Relaxed structures from a DFT study of interstitial O near the interface of orthorhombic Hf0.5Zr0.5O2(100) on amorphous Al2O3

They can include metastable forms and reference structures, such as a clean host or a free molecule. Learned potentials proposed many of the starting structures, and made any amorphous part.

A periodic cell (Al108Hf50O363Zr50), relaxed in HSE06:
571
Lattice="11.3553 11.343 0 -11.2586 11.343 0 0 0 24.4208" pbc="T T T"
O -7.687 8.175 0.114
O 3.608 8.167 0.119
O -3.781 8.677 0.101
O 7.532 8.669 0.106
O -6.825 10.775 0.091
O 4.481 10.77 0.097
O -5.051 12.936 0.107
O 6.253 12.942 0.092
O -4.151 15.307 0.07
O 7.16 15.31 0.054
O 1.376 3.389 0.169
O -2.68 6.104 0.168
O 1.435 14.737 0.18
O -6.561 15.833 0.235
O 4.748 15.84 0.227
O -2.63 17.444 0.177
O -1.239 10.068 0.391
O 10.076 10.069 0.39
O -0.173 6.456 0.516
O -9.497 10.99 0.517
O 1.81 10.991 0.502
O -2.302 13.526 0.478
O 9.026 13.529 0.491
O -0.123 17.8 0.518
Zr -4.899 11.108 0.945
Zr 6.411 11.115 0.949
Zr -2.438 4.248 1.148
Zr 4.145 6.381 1.057
Zr -9.345 12.981 1.132
Zr 1.961 12.98 1.137
Zr 4.194 17.729 1.052
Zr -0.207 8.308 1.23
Zr -2.392 15.595 1.155
Zr -0.156 19.657 1.226
Hf 1.076 5.065 1.418
Hf 1.126 16.411 1.419
Hf -3.753 7.214 1.499
Hf -8.06 9.733 1.459
Hf 3.246 9.732 1.46
Hf -1.397 11.962 1.549
Hf 9.921 11.96 1.545
Hf -5.72 14.386 1.47
Hf 5.589 14.391 1.457
Hf -3.707 18.555 1.504
O -7.481 13.173 1.804
O 3.828 13.18 1.797
O -3.157 10.961 1.96
O 8.159 10.963 1.952
O -0.658 4.056 2.076
O 1.531 8.622 2.076
O -0.612 15.399 2.078
O 1.588 19.955 2.069
O -5.379 6.19 2.23
O 5.922 6.194 2.243
O -1.86 7.929 2.417
O -1.807 19.268 2.416
O 0.42 1.148 2.487
O 2.795 5.652 2.524
O -6.221 10.224 2.462
O 5.086 10.221 2.455
O 0.456 12.493 2.483
O 2.847 16.995 2.519
O -3.954 14.763 2.57
O 7.357 14.764 2.555
O -7.449 8.011 2.732
O 3.851 8.011 2.733
O -5.207 12.569 2.714
O 6.105 12.569 2.693
O 1.627 3.411 2.79
O -2.941 5.676 2.794
O 1.67 14.755 2.79
O -2.895 17.018 2.799
O -0.762 10.303 2.873
O -0.699 21.64 2.866
O 0.381 6.43 3.089
O -4.206 8.557 3.093
O 7.104 8.56 3.087
O -8.655 10.958 3.111
O 2.643 10.972 3.094
O 0.433 17.765 3.093
O -1.867 13.131 3.2
O 9.453 13.13 3.199
O -6.378 15.304 3.216
O 4.932 15.305 3.206
Zr -2.518 9.664 3.705
Zr 8.798 9.659 3.697
Zr -6.913 11.986 3.725
Zr 4.396 11.991 3.712
Zr -0.157 2.899 3.775
Zr 2.112 7.439 3.786
Zr -0.115 14.244 3.776
Zr 2.165 18.78 3.783
Zr -4.717 5.14 3.857
Zr -4.668 16.48 3.864
Hf 3.075 4.097 4.117
Hf -1.421 6.38 4.07
Hf -5.975 8.662 4.083
Hf 5.334 8.659 4.075
Hf -10.499 10.905 4.095
Hf 0.802 10.908 4.091
Hf -3.7 13.199 4.079
Hf 7.614 13.198 4.061
Hf 3.125 15.439 4.107
Hf -1.369 17.718 4.071
O -3.565 11.132 4.633
O 7.745 11.134 4.605
O -8.059 13.38 4.631
O 3.242 13.383 4.616
O 1.019 20.216 4.647
O -1.277 4.355 4.66
O -5.841 6.634 4.699
O 5.464 6.627 4.711
O 0.968 8.878 4.656
O -1.239 15.693 4.666
O 0.166 1.295 5.12
O 2.423 5.841 5.125
O -2.079 8.114 5.083
O -6.604 10.403 5.115
O 4.7 10.4 5.078
O 0.201 12.637 5.114
O 2.472 17.183 5.12
O -2.026 19.454 5.079
O -4.316 14.891 5.188
O 7.003 14.891 5.17
O 1.33 3.559 5.415
O -3.196 5.842 5.376
O -7.735 8.136 5.38
O 3.569 8.132 5.379
O -0.914 10.379 5.447
O -5.439 12.652 5.383
O 5.868 12.654 5.351
O 1.372 14.903 5.409
O -3.152 17.183 5.381
O -0.855 21.722 5.433
O -0.162 6.591 5.803
O -4.663 8.879 5.791
O 6.652 8.874 5.771
O -9.196 11.107 5.826
O 2.107 11.116 5.805
O -2.404 13.393 5.82
O 8.914 13.392 5.806
O -6.9 15.66 5.844
O 4.417 15.669 5.82
O -0.114 17.931 5.802
Zr -2.538 4.098 6.399
Zr 4.241 6.38 6.409
Zr -0.29 8.641 6.403
Zr -4.792 10.912 6.39
Zr 6.531 10.914 6.364
Zr -9.292 13.14 6.405
Zr 2.006 13.142 6.394
Zr -2.509 15.441 6.413
Zr 4.287 17.722 6.401
Zr -0.232 19.984 6.393
Hf 0.979 5.163 6.724
Hf -3.532 7.436 6.706
Hf -8.039 9.71 6.742
Hf 3.259 9.716 6.719
Hf -1.28 11.971 6.717
Hf 10.046 11.974 6.709
Hf 5.555 14.236 6.719
Hf 1.022 16.502 6.721
Hf -3.484 18.781 6.701
Hf -5.758 14.233 6.753
O -5.218 6.29 7.247
O -0.709 4.021 7.299
O 6.085 6.298 7.269
O 1.534 8.615 7.314
O -2.99 10.846 7.317
O 8.344 10.838 7.273
O -7.468 13.083 7.311
O 3.836 13.11 7.271
O -0.676 15.359 7.303
O 1.595 19.946 7.297
O 0.475 1.13 7.728
O 2.745 5.693 7.714
O 5.045 10.236 7.703
O 0.5 12.475 7.714
O 7.324 14.779 7.734
O 2.793 17.023 7.7
O -1.718 19.309 7.747
O -1.774 7.968 7.758
O -6.248 10.222 7.794
O -3.991 14.776 7.759
O -2.846 5.691 7.981
O -7.399 7.972 8.003
O 3.909 7.981 8.003
O -0.662 10.215 8.039
O -5.111 12.515 8.05
O 6.213 12.517 7.997
O -2.804 17.036 7.994
O -0.588 21.559 8.023
O 1.627 3.418 8.063
O 1.663 14.752 8.055
O -4.127 8.536 8.447
O 7.191 8.565 8.417
O 9.484 13.156 8.449
O 0.445 17.654 8.45
O 0.397 6.323 8.45
O -8.602 10.829 8.497
O 2.683 10.856 8.463
O -1.849 13.137 8.476
O 4.972 15.349 8.472
O -6.345 15.354 8.498
Zr -0.177 2.885 9.042
Zr -4.663 5.184 9.002
Zr 2.14 7.398 9.007
Zr 4.455 11.944 9.002
Zr -0.148 14.229 9.036
Zr -4.616 16.52 9.021
Zr 2.184 18.739 9.008
Zr -2.46 9.724 9.078
Zr 8.885 9.708 9.051
Zr -6.859 11.938 9.054
Hf -10.466 10.829 9.3
Hf 0.827 10.844 9.28
Hf 3.116 4.024 9.383
Hf -1.409 6.393 9.352
Hf -5.911 8.589 9.405
Hf 5.416 8.609 9.373
Hf -3.64 13.204 9.427
Hf 7.679 13.25 9.357
Hf 3.174 15.364 9.351
Hf -1.359 17.74 9.355
O -5.908 6.553 9.828
O 5.421 6.565 9.859
O 7.785 11.218 9.876
O 3.272 13.332 9.935
O 1.009 20.167 9.924
O -1.223 4.373 9.985
O 0.998 8.845 9.97
O -3.578 11.181 9.982
O -8.04 13.331 9.952
O -1.175 15.721 10.005
O 2.532 17.093 10.229
O 0.214 1.214 10.295
O 2.475 5.756 10.255
O 4.809 10.367 10.306
O 0.257 12.567 10.276
O -4.202 14.95 10.343
O 7.131 14.972 10.304
O -1.987 8.129 10.412
O -1.926 19.467 10.4
O -3.215 5.902 10.546
O -6.545 10.347 10.51
O -0.984 10.449 10.633
O 10.331 10.444 10.622
O -3.174 17.248 10.561
O 1.332 3.505 10.735
O -7.759 8.074 10.664
O 3.554 8.074 10.652
O -5.504 12.705 10.73
O 5.833 12.749 10.663
O 1.369 14.856 10.716
O -4.509 8.907 11.004
O 6.853 8.945 10.987
O -0.16 6.624 11.175
O -9.177 10.942 11.191
O 2.082 10.98 11.161
O -2.355 13.366 11.173
O 8.931 13.355 11.152
O 4.426 15.584 11.224
O -0.118 17.965 11.181
O -6.865 15.603 11.254
Zr -9.379 12.916 11.529
Zr 1.921 12.97 11.505
Zr 4.15 6.313 11.649
Zr -0.271 8.763 11.646
Zr 6.645 10.964 11.566
Zr 4.159 17.625 11.631
Zr -0.19 20.11 11.645
Zr -2.673 4.162 11.654
Zr -4.782 10.867 11.705
Zr -2.623 15.513 11.661
Hf 0.837 5.083 11.909
Hf 0.846 16.41 11.909
Hf -3.432 7.419 11.962
Hf 3.17 9.531 12.034
Hf -3.384 18.777 11.976
Hf -7.91 9.548 12.119
Hf -1.243 11.959 12.185
Hf 10.071 11.965 12.177
Hf -5.931 14.079 12.246
Hf 5.363 14.059 12.231
O -5.396 6.841 12.339
O 5.931 6.86 12.392
O -0.834 4.142 12.638
O 5.033 10.115 12.592
O -2.85 10.676 12.716
O 8.46 10.672 12.708
O -0.798 15.459 12.665
O 2.416 17.273 12.728
O 2.404 5.953 12.751
O 1.483 8.508 12.817
O -7.847 13.321 12.769
O 3.451 13.303 12.773
O 1.56 19.88 12.788
O 0.389 1.658 12.93
O 0.445 12.99 12.916
O 7.129 14.753 12.942
O -4.147 14.725 12.974
O -2.982 5.708 13.095
O -1.633 8.078 13.123
O -0.157 10.349 13.117
O -2.915 17.045 13.105
O -1.585 19.439 13.119
O -0.121 21.706 13.1
O -6.101 9.804 13.184
O -5.143 12.254 13.219
O 6.223 12.294 13.171
O -7.484 7.71 13.429
O 3.877 7.763 13.442
O -3.921 8.255 13.829
O -1.897 1.981 13.868
Al -0.358 2.996 13.934
O 1.369 3.885 13.915
Al -5.676 7.787 13.897
O 7.408 8.185 13.905
O 5.503 9.906 13.887
O -8.437 10.437 13.908
O -1.813 13.299 13.911
O 1.421 15.217 13.908
Al 5.653 7.696 14.044
O 2.91 10.334 13.953
Al -0.278 14.316 13.955
Al 2.167 18.505 14.045
Al 2.166 7.157 14.088
Al -2.634 9.496 14.085
Al 8.658 9.496 14.105
Al 2.876 2.89 14.2
Al 1.205 9.894 14.246
Al 2.922 14.218 14.208
O -6.846 15.105 14.168
O 4.446 15.112 14.158
Al 1.249 21.25 14.198
Al 7.898 13.988 14.326
Al -3.323 14.053 14.363
O 0.36 17.707 14.45
O 0.324 6.374 14.478
Al -3.637 5.689 14.732
Al -1.143 7.324 14.727
Al -1.081 18.693 14.728
O 5.958 5.997 14.82
O -5.385 6.06 14.784
Al 6.35 11.544 14.796
Al -4.858 11.659 14.845
Al -3.534 17.052 14.757
Al -7.092 9.937 15.009
Al 4.482 5.123 15.241
Al 4.151 9.87 15.213
Al 4.513 16.5 15.203
O 1.63 8.403 15.331
O -3.531 10.531 15.267
O 7.772 10.517 15.294
O 1.636 19.759 15.289
O -3.249 4.076 15.384
Al 0.957 4.958 15.41
O 2.779 5.804 15.372
O -1.26 9.022 15.392
O -3.124 15.453 15.429
Al 1.017 16.308 15.403
O 2.803 17.158 15.351
O -1.215 20.383 15.394
O -6.037 8.512 15.493
O -4.245 13.137 15.494
O 7.002 13.052 15.464
O 2.321 13.416 15.548
O -0.52 3.871 15.578
O -10.539 10.96 15.642
O -8.94 13.438 15.561
O -0.433 15.192 15.6
O -2.398 6.558 15.72
O 5.168 8.353 15.658
O 0.774 10.946 15.674
O -2.315 17.926 15.747
O -6.244 11.312 15.808
O 5.029 11.3 15.932
O -8.065 9.923 16.53
Al -9.611 12.227 16.513
Al -1.975 3.957 16.632
Al -0.313 9.938 16.605
Al 1.67 12.24 16.558
Al -0.253 21.293 16.593
O 3.183 9.93 16.692
Al -1.86 15.284 16.686
O 4.44 4.864 16.99
Al -5.199 8.126 17.003
Al 2.176 8.598 17.021
Al -3.118 10.277 16.964
Al 8.186 10.281 16.987
O 4.48 16.224 16.956
Al 2.256 19.974 16.95
Al 6.106 8.106 17.123
Al 7.343 13.282 17.148
O -2.252 2.292 17.241
O 1.164 5.216 17.229
Al -3.921 13.315 17.188
O 1.213 16.579 17.225
O -3.46 8.597 17.319
O -2.176 13.633 17.322
O -4.673 6.437 17.427
O 7.85 8.599 17.366
O -1.52 10.861 17.443
Al 2.918 5.635 17.507
O 9.801 10.877 17.455
Al -6.97 10.991 17.495
Al 2.967 17.003 17.489
O -4.594 17.759 17.475
Al 4.319 11.033 17.582
Al -2.768 6.845 17.663
O -3.98 11.619 17.743
Al -2.686 18.198 17.673
O 0.457 1.365 17.752
O 3.074 7.35 17.823
O 0.672 9.131 17.837
O 7.346 11.619 17.794
O 0.47 12.675 17.803
O 3.144 18.723 17.773
O 0.764 20.505 17.812
O -5.956 9.414 17.933
O -8.481 11.961 17.859
O 2.827 12.042 17.894
O -4.809 14.542 17.897
O 6.489 14.54 17.857
Al -5.319 16.17 17.94
Al 5.983 16.172 17.902
O -2.346 5.045 17.974
O 5.356 9.427 17.998
O -2.232 16.402 17.999
Al 10.139 12.533 18.179
O -1.001 7.111 18.278
Al -1.197 12.474 18.301
O -0.931 18.497 18.268
Al 0.204 5.824 18.603
Al 0.256 17.197 18.597
O -6.21 11.641 19.009
O 5.095 11.659 19.062
Al -9.637 12.404 19.175
Al 1.666 12.435 19.21
O 3.087 5.318 19.326
Al 0.011 8.301 19.326
O 3.153 16.689 19.309
Al 0.091 19.678 19.314
O 1.189 6.973 19.511
Al 6.92 11.444 19.502
Al -4.384 11.457 19.454
O 1.265 18.343 19.482
Al -6.302 9.214 19.619
O -3.337 6.786 19.721
Al 4.986 9.201 19.67
O -5.418 16.256 19.701
O 5.902 16.262 19.668
O -3.275 18.126 19.744
O -1.146 2.078 19.755
O 1.655 2.817 19.754
O -0.478 4.698 19.767
Al 3.039 7.217 19.787
O -8.08 9.197 19.85
O -1.061 13.484 19.811
O 1.714 14.192 19.766
O -0.401 16.096 19.803
Al 3.102 18.586 19.763
O -6.314 7.474 19.867
O 4.99 7.456 19.883
O 3.208 9.178 19.878
O -2.438 11.542 19.939
Al -2.281 5.121 19.95
O -10.794 11.165 19.988
O 0.517 11.176 20.01
Al -2.214 16.478 19.976
O -1.501 8.891 20.144
O 8.779 11.489 20.08
O -1.427 20.231 20.157
O -3.199 3.685 20.321
Al 3.031 3.853 20.263
Al -5.01 6.441 20.339
O -3.153 15.05 20.33
Al 3.091 15.23 20.258
Al 0.052 3.163 20.402
Al 6.307 6.434 20.358
O -4.886 10.028 20.36
O 6.389 10.019 20.402
Al -6.846 12.405 20.449
O -4.437 12.961 20.375
O 6.833 12.971 20.396
O -6.823 14.158 20.356
O 4.48 14.181 20.363
Al 0.131 14.564 20.438
O -8.519 11.872 20.512
O 2.786 11.88 20.542
Al 4.463 12.429 20.491
Al -4.994 14.704 20.508
Al 6.311 14.714 20.492
Al -2.657 13.336 20.643
Al 8.623 13.296 20.645
Al -1.064 10.572 20.669
Al 10.225 10.584 20.672
Al -9.261 10.226 20.753
Al 2.037 10.227 20.765
O 0.797 8.928 20.982
O 0.877 20.266 20.98
Al -2.417 7.68 21.149
Al -2.354 19.028 21.16
O -1.991 5.98 21.562
O -1.94 17.327 21.59
O 3.026 7.155 21.816
O 3.086 18.512 21.81
O 2.488 4.277 21.948
O 2.551 15.643 21.948
O -3.572 8.705 22.037
O 7.74 8.694 22.048
O -6.278 11.634 21.967
O 5.021 11.643 22.002
O 0.187 2.74 22.117
O -4.897 6.256 22.078
Al -5.002 10.302 22.113
Al 6.29 10.307 22.143
O 0.26 14.111 22.143
O -4.849 17.586 22.096
O -5.024 14.849 22.312
O 6.27 14.874 22.297
Al 0.258 8.099 22.422
O -8.533 10.09 22.424
O 2.766 10.078 22.433
O -1.046 10.557 22.419
O 10.289 10.551 22.423
O -2.521 13.4 22.409
O 8.77 13.405 22.413
Al 0.312 19.455 22.419
O 0.459 6.344 22.454
O 0.513 17.699 22.453
O -6.018 8.892 22.552
O 5.286 8.881 22.568
Al 2.116 5.886 22.656
Al 2.172 17.25 22.653
Al -7.719 8.549 22.805
Al 3.583 8.538 22.812
Al 1.758 2.964 22.919
O -1.453 7.972 22.901
Al 1.834 14.33 22.931
O -1.394 19.322 22.917
Al -4.723 7.781 23.108
Al 6.589 7.773 23.118
Al -7.635 11.476 23.113
Al 3.653 11.471 23.129
Al -1.256 5.992 23.293
Al -1.199 17.342 23.307
Al -1.139 2.464 23.426
Al -2.474 9.572 23.41
Al 8.836 9.568 23.415
O -3.895 10.864 23.395
O 7.415 10.858 23.41
O -8.546 12.937 23.391
O 2.765 12.947 23.403
Al -3.948 13.834 23.426
Al -1.078 13.813 23.426
Al 7.329 13.847 23.396
Al -5.206 16.317 23.421
Al 6.101 16.332 23.413
O -1.275 4.22 23.781
O 0.794 8.934 23.84
Al 0.224 10.671 23.827
O -1.226 15.565 23.793
O 0.859 20.278 23.841
Al 0.283 22.014 23.824
O -0.177 1.088 24.233
O -0.137 12.431 24.237
O -5.385 6.686 24.334
O 5.922 6.682 24.347
O 2.422 5.821 24.38
O 2.472 17.174 24.379
